gas-phase dissociation MnCp(CO)(OH2)⁺ → MnCp(CO) + H2O⁺ / ωB97M-V//ωB97X-D3(BJ) (remark: not checked against measurements) / dissociation energy (T = 0 K): 7.35 eV
single Co adatom on the Al(111) surface whose outermost layer is one-quarter Sn / RPBE (remark: not checked against measurements; the search for paths was incomplete; the adatom is metastable, as it's lower once it enters or rearranges the surface; it may sink or react before it hops; a saddle lies slightly off the traced path; functionals disagree on its spin; the added element's arrangement is assumed) / minimum activation energy for surface diffusion by hopping: 0.676 eV / barrier for replacement of a surface-layer atom by the adatom (exchange process): 0.487 eV
third first-order saddle point in the H$_2$O$_2$-driven aqueous oxidation of the Ga-P bond of the GaP cluster model Ga(OH)$_2$(H$_2$O)-PH$_2$, 2 further explicit waters, etchant at 1 mol/L, multistep oxidation; at this point: P-O forms, Ga-P breaks, O-O breaks and H transfer / ωB97M-V/SMD//B3LYP-D4 (remark: probably too high, as this functional overestimates saddles with a long O-O bond) / Wiberg bond order between the central Ga and the leaving P: 0.20 / IAO charge on the central Ga atom: 1.31 e / net atomic charge of the leaving P from IAO population analysis: 0.38 e
hydroxylated monoclinic HfO$_2$(-111) surface (2.3 terminal OH/nm², 2.3 bridging OH/nm²), Si atom (bonded to C and 3 Cl, and to O of the surface) of intact adsorbed SiMeCl3, adsorbed at an areal density of 0.76/nm² / HSE06 ΔSCF on r2SCAN+rVV10 geometries (remark: its lab check passed, but had no case like this; at best metastable, as a reacted form is lower) / BE(Si 2p3/2) relative to E$_{vac}$ of the surface prior to adsorption (single-line experimental calibration): 108.26 eV